Formula; Case; Theory; Remark; Result
alpha-quartz silica; boron at the silicon position next to the hydrogen interstitial (B_{Si}–H_{i}), charge +1, spin 1/2, about C1 symmetry, nucleus: O with 1 B at 1.48 Å and 1 Si at 1.71 Å, with the most spin; HSE06 hybrid DFT; HSE06, which gave the structure, may spread the hole too far; "¹⁷O Fermi contact term -45.0 MHz; A_dip(¹⁷O) (A∥ = A_iso + 2A_dip) -97.6 MHz; ¹⁷O quadrupole coupling constant 9.83 MHz; EFG asymmetry parameter η 0.77; spin density integrated over the atom's Voronoi cell 0.606 electrons; s-orbital spin population in the atom's PAW sphere 0.010 electrons"
wurtzite GaN with 16.7% Nd on the cation sublattice; stress-free, one quasi-random Ga40Nd8N48 cell; r2SCAN meta-GGA; not checked against measurements; "cell parameter a 3.311 Å; c-axis lattice parameter 5.315 Å"
coincidence interface of Ru(0001) with N-terminated wurtzite AlN(000-1); matched at 4:3 surface cells, rotated by 30°, AlN strained by 0.5% and 0.5%; DFT (PBEsol); "not checked against measurements; an idealized interface; its electronic or magnetic state is unsure"; work of separation for cohesive failure in the Ru, leaving its interfacial layer bonded to the other side 6.00 J m⁻²
Nd-doped polar orthorhombic HfO2 (Pca2₁) with Nd on 6.25% of cation sites and charge-compensating vacancies on 1.56% of O sites; stress-free, one quasi-random Hf30Nd2O63 cell; DFT-LDA; not checked against measurements; "cell parameter a 5.206 Å; lattice constant b 5.000 Å; c-axis lattice parameter 5.035 Å"
NH3-assisted H2O2 oxidation of the Si-Si bond of the Si model cluster Si(OH)3-SiH3 in aqueous solution; 3 further explicit waters, etchant at 1 mol/L, its parts already together, multistep oxidation; PBE0-D3(BJ)/SMD//B3LYP-D4; this method missed its lab check; "Gibbs free energy barrier at 25 °C (largest rise from the reactants or any preceding minimum) 49.5 kJ mol⁻¹; log10 of the Eyring rate constant per bond (s⁻¹) at 25 °C and 1 M preassociated etchant 4.1"
fragmentation of BH2N(C(CH3)(NCH(CH3)2))(CH(CH3)2) adsorbed on Cu(111) into the surface species BH2 and N,N'-diisopropylacetamidinate; iPr-amd: N,N'-diisopropylacetamidinate; harmonic transition-state theory on optB88-vdW//rev-vdW-DF2; the same calculation in rev-vdW-DF2 missed its lab check on barriers; "decadic logarithm of the forward rate coefficient in s⁻¹ at 200 °C 1.2; decadic logarithm of the forward rate coefficient in s⁻¹ at 300 °C 3.3; decadic logarithm of the forward rate coefficient in s⁻¹ at 400 °C 4.8; lg(k_rev/s⁻¹) at 300 °C, site-normalised, unit coverages 11.0; reactive sticking coefficient at 300 °C (log10) -6.9"
the gas-phase dissociation MnOBr → MnBr + O; -; PBE0-D3(BJ)//ωB97X-D3(BJ); not checked against measurements; 0 K bond dissociation energy 3.92 eV
amorphous Si3N4 with 4.3 NH2 and 4.3 NH per 100 Å² of surface; reaction N-H* + WOCl4 → N-WOCl3* + HCl, 1.16 nm² cell; r2SCAN+rVV10; "its edge-sharing tetrahedra may be unusually reactive; one patch of a glass that a learned potential made; the slab has a lower form"; newly formed W-N bond length in the product 1.88 Å
CHCCHC(a) → CHCCC(a) + H(a) on the Al-terminated (001) face of θ-CuAl2; -; harmonic transition-state theory on optB88-vdW//rev-vdW-DF2; the same calculation in rev-vdW-DF2 missed its lab check on barriers; lg(k_rev/s⁻¹) at 300 °C, site-normalised, unit coverages 4.3
an O vacancy with added N near the interface of amorphous Al2O3 on amorphous InGa3Zn2O8; 1.2 Å into the amorphous Al2O3 from interface 1; HSE06 hybrid DFT; "one site in one model; not checked against measurements"; binding energy with respect to atomic N (positive = exothermic binding), q = 0 → 0 5.11 eV
gas-phase electron-impact dissociative ionization HfF3(NH3) + e⁻ → F⁺ + HfF2(NH3) + 2e⁻; -; r2SCAN-D4//ωB97X-D3(BJ); "not checked against measurements; the spin-orbit correction may lower a closed shell slightly too much"; thermodynamic energy threshold E_thr at 0 K 24.41 eV
amorphous In-Zn oxide (In:Zn = 5:1); "In atom (neighbours O at 2.09, 2.11, 2.12, 2.15 and 2.17 Å; nearest metal In at 3.13 Å; 4.98 Å from the defect) at an O vacancy (charge +1; the missing O was bonded to 1 In and 2 Zn; nearest metals Zn at 1.8 Å, In at 2.0 Å, Zn at 2.3 Å, In at 3.1 Å and In at 3.6 Å)"; r2SCAN meta-GGA; "a learned potential made the glass; it may ionize in a larger cell; this form is never the stable one in HSE06"; "s-orbital spin population in the atom's PAW sphere 0.003 electrons; α minus β p-electron population in the atom's PAW sphere 0.002 electrons; d component of the site-projected spin magnetisation (PAW sphere) 0.001 electrons"